Simulation summary

| crystal | symmetry | case | theory | result |
|---|---|---|---|---|
| Sc8InGaAl2N12 | P-1 | -4.5% biaxial strain in the (001) plane | PET-OMat-S (machine-learned potential) | V/N 10.2 A^3/atom |
| Na₃Cl₂Br | No. 139 | (110)-plane biaxial strain: +2% | SevenNet-0 (machine-learned potential) | energy difference ΔE with respect to the unstrained lattice 2.692 meV/atom; mean biaxial stress (tension positive) 0.835 GPa |
| Co₂Pt₃PdSi₃ | No. 38 | [100] axis strained by +2.25%, remaining dimensions unchanged | PBEsol | ⟨d_NN⟩ 2.385 Å; shortest bond length from Pd to its first coordination sphere 2.361 Å; distance from palladium to the furthest atom in its first coordination sphere 2.398 Å |
| TiSiO₄ | No. 3 | - | rigid-ion Morse (force field) | V/N 15.5 A^3/atom |